{"compound": "Mn2Pd4SiGe", "space_group": "Amm2", "system": "spins ferromagnetic", "method": "MS-B86bl", "magnetic moment [μB/atom]": 1.07}